ScBi (space group P63/mmc) | r2SCAN+rVV10 | formation energy: -0.86 eV/atom